DFT results

With r2SCAN on HSE06 geometries, we obtain for the C(O)-Zr(Si) associate in α-quartz SiO2 (charge +1, spin 1/2, about C1 symmetry, nucleus: Si with 4 O at 1.59 to 1.65 Å, 2.73 Å from the atom with the most spin) (remark: a lower, rearranged state exists; the isotropic part lacks core polarization) a Si-29 contact hyperfine constant of -4.61 MHz and an anisotropic ²⁹Si hyperfine constant b (A∥ = a + 2b) of -1.42 MHz.

Calculations on the reaction Si3H8(g) → Si2H5* + SiH3* (dissociative adsorption; Si2H5 goes to the Ge atom and SiH3 to the Sn atom) at neighbouring atoms of two dimers in one row (bare Ge and bare Sn) on otherwise H-passivated Ge(001)-2×1 surface (in-plane supercell area 2.56 nm²) with transition-state theory on r2SCAN+rVV10 (remark: this method missed its lab check on barriers; a lower path may exist) yield a common logarithm of the barrier-crossing frequency per free site, in s⁻¹, from the gas at 1 Torr and 300 °C of 0.6, a common logarithm of the barrier-crossing frequency per free site, in s⁻¹, from the gas at 1 Torr and 400 °C of 0.5, a common logarithm of the barrier-crossing frequency per free site, in s⁻¹, from the gas at 1 Torr and 500 °C of 0.4, a log10 k (s⁻¹) for barrier crossing from the adsorbed state, 300 °C of 7.9, a log10 k (s⁻¹) for barrier crossing from the adsorbed state, 400 °C of 8.4 and a log10 k (s⁻¹) for barrier crossing from the adsorbed state, 500 °C of 8.9.

With HISS + one-dimensional multiphonon theory with HSE06 coupling, we obtain for the Ga(Hf)-v(O) associate in ZrHfO4 [No. 7] (O site, 2 Hf + 1 Zr neighbours at a mean 2.11 Å, net moment 0 μB at charge -1 and 1 μB at charge -2) (remark: such values missed their lab check badly, and real capture can be far faster) a direct multiphonon electron capture cross-section at 300 K, charge state -1 of 1.6e-16 cm².

Calculations on the reaction Co(iPr-dad)2* → Co(iPr-dad)* + iPr-dad* on Co/Si-terminated CoSi(100) precovered with 20.5 Co per nm² (1.56 nm² cell, iPr-dad: 1,4-diisopropyl-1,4-diazabutadiene) with optB88-vdW//rev-vdW-DF2 (remark: the same calculation in rev-vdW-DF2 missed its lab check on clean surfaces' barriers; the barrier may be far too high, as the path may not begin at the reactant's lowest pose; the surface itself rearranges; DFT didn't follow the whole path) yield a transition-state energy relative to the adsorbed reactant of 2.76 eV and a transition-state energy referenced to the vapour-phase reactant of -1.74 eV.

With r2SCAN+rVV10, we obtain for Ba-doped polar orthorhombic Hf0.25Zr0.75O2 (Pca2₁) with Ba on 3.12% of cation sites and charge-compensating vacancies on 1.56% of O sites (0 GPa, one Zr24Hf7BaO63 quasirandom supercell, lowest of the unconstrained ferroelectric switching paths found, 32 formula units) a transition-state volume per cation of 33.76 Å3 and a computed bandgap energy (at the transition state) of 4.20 eV.

With hybrid DFT (HSE06), we obtain for the Ca(Al)-Cu(i) associate in α-Al2O3 [No. 167] (charge +2, spin 1, about C1 symmetry, nucleus: Ca with 6 O at 2.05 to 2.33 Å, part of the defect, 3.88 Å from the atom with the most spin) a quadrupole coupling constant e²qQ/h of ⁴³Ca of -4.45 MHz, an EFG asymmetry (Vxx − Vyy)/Vzz of 0.23, a Voronoi spin population of the atom of 0.002 electrons, a net p-electron spin within the atom's projector augmented-wave sphere of 0.001 electrons and an atomic d spin population ρd (PAW sphere) of 0.001 electrons.

Calculations on the S(Sb) defect in Al8SbAs7 [No. 216] (ordered alloy) with hybrid DFT (HSE06) yield a nearest-neighbour S–Al distance, charge state +1 of 2.46 Å and an off-center displacement of S (charge state +1) of 0.00 Å.

With r2SCAN on HSE06 geometries, we obtain for the N(O) defect in zircon-type ZrSiO4 (charge +2, spin 1/2, about C1 symmetry, nucleus: Zr with 7 O at 2.02 to 2.45 Å and 1 N at 2.21 Å, 2.21 Å from the atom with the most spin) (remark: a lower, rearranged state exists) a ⁹¹Zr quadrupole coupling constant CQ of -28.2 MHz and a Voronoi spin population of the atom of -0.009 electrons.

Calculations on the recoil ejection of F from the surface of initially clean Ru(0001) surface with F at a coverage of 1.3 × 10¹⁴ cm⁻² (outermost F atom with 3 F-Ru bonds to the surface, recoil along the outward surface normal, 0.76 nm² cell, 0 K) with r2SCAN molecular dynamics (remark: this method missed its lab check on differences between elements' cohesive energies; the fragment may still share charge with the slab where its flight was stopped; from the kinematics of one elastic head-on hit from behind, so not a sputtering threshold) yield a kinematic minimum of the He ion energy for producing the threshold recoil of 7.33 eV, a kinematic minimum of the Ne ion energy for producing the threshold recoil of 4.22 eV, a kinematic minimum of the Ar ion energy for producing the threshold recoil of 4.82 eV, a kinematic minimum of the Kr ion energy for producing the threshold recoil of 6.99 eV, a kinematic minimum of the Xe ion energy for producing the threshold recoil of 9.54 eV and a threshold incident electron energy Eth for knock-on ejection of 35.3 keV.

Calculations on C substituting for one Ti atom at a depth of 0.8 Å in Si/Ti-terminated TiSi(210) (b < c < a setting, C moves off the lattice site on relaxation) with BEEF-vdW on rescaled rev-vdW-DF2 geometries (remark: the same calculation in rev-vdW-DF2 missed its lab check on pure metals; run without spin, though it may be magnetic; metastable, as the impurity lies lower away from the site) yield a formation energy of substitutional C at the Ti site with respect to CH4(g) − 2 H2(g) and Ti(s) of 5.12 eV and an energy of segregation from the corresponding site 5.1 Å deep to this site (negative if favorable) of -0.63 eV.

Calculations on an O atom (in C6H15O3Si; bonded to C and Si, and to Hf of the surface) of reacted Si(OEt)4 (split into C6H15O3Si (on Hf and O) and C2H5O (on Hf)) on fluorinated monoclinic HfO2(001), with 7.6 bridging F per nm² (coverage 0.95 per nm²) with r2SCAN on r2SCAN+rVV10 geometries (remark: one of several forms of this termination; the surface is metastable, as it has a lower form; other products may be lower) yield a ground-state Bader charge of O of -1.37 e, a Bader atomic charge q(O) in the core-hole final state, hole charge counted of -0.80 e and a core-hole-induced increase in the adsorbate's Bader electron count (overestimates CT) of 0.15.

With DD-PBE0 on HSE06 geometries, we obtain for P on Si's site next to a vacancy of Hf in HfSiO4 [I41/amd] (charge 0, spin 1/2, about C1 symmetry, nucleus: O with 1 Si at 1.61 Å and 2 Hf at 2.12 to 2.28 Å, 2.75 Å from the atom with the most spin) (remark: this charge is never the stable one) an isotropic hyperfine interaction with the oxygen-17 nucleus of -1.18 MHz, an electron–nuclear dipolar coupling constant T for ¹⁷O (A∥ = A_iso + 2T) of -3.88 MHz, an e²qQ/h for ¹⁷O of -2.90 MHz and a Voronoi spin population of the atom of 0.019 electrons.

With PBEsol on rescaled r2SCAN geometries, we obtain for a free-standing 1.18 nm thick (111) film of Mo [No. 229] (13 atomic planes, ordered array of 5.8 N adatoms per nm² on the upper surface) (remark: not checked against measurements) an adsorption energy per N atom relative to ½ N2 (negative = bound, no ZPE) of -1.78 eV.

With DFT (r2SCAN), we obtain for a Ge dangling bond backed by two Si and one Ge near the interface of SiO2 on relaxed Si0.5Ge0.5(001) (0.5 Å into the Si0.5Ge0.5 from interface 2, total charge 0, reaction: Ge• + NH3 → Ge-NH2 + H) (remark: one path at one site in one model; the bonds that change differ from those named; the released atom ends up bonded, not free; only H's modes are counted; not checked against measurements) a zero-point vibrational energy (ZPVE) correction to the forward barrier height, with H of -0.207 eV, a change in forward barrier height due to zero-point energy, deuterated of -0.147 eV, a zero-point energy correction to the reverse barrier for hydrogen of -0.076 eV, a ΔE_ZPE,rev (D) of -0.054 eV, a reaction ZPE change, products minus reactants, with ¹H of -0.131 eV and a ZPE correction to ΔE_rxn with D in place of H of -0.093 eV.

With r2SCAN on HSE06 geometries, we obtain for the Cl(O)-Ta(Zr) associate in monoclinic ZrO2 (charge +1, spin 1/2, on the O site with 3 Zr at a mean 2.09 Å, about C1 symmetry, nucleus: O with 1 Ta at 2.09 Å and 3 Zr at 2.17 to 2.26 Å, 2.09 Å from the atom with the most spin) an e²qQ/h for ¹⁷O of 1.14 MHz and a Voronoi spin population of the atom of 0.030 electrons.

With DD-r2SCAN, we obtain for Bi on Si's site next to interstitial Si in diamond cubic Si [Fd-3m] (net spin 0 μB at charge +1 and 1 μB at charge 0, in a metastable form at charge +1) (remark: it has rearranged away from the named sites) a (0/+) donor level above the valence band of 0.26 eV and a donor ionization energy (0/+) of 0.89 eV.